Calculated properties

Q: What does PBE+D3(BJ) give for Mo2Se3Te (P3m1) ((0001) plane strained biaxially by +1%) (remark: without LO-TO splitting)?
A: The maximum zone-center phonon frequency (no LO-TO splitting) is 339 cm^-1.